compound; symmetry; method; elastic constant (C45) [GPa]; elastic constant (C46) [GPa]; elastic constant (C56) [GPa]
La2GeO4(CO3); P-1; r2SCAN meta-GGA; 8.4; 6.0; -1.0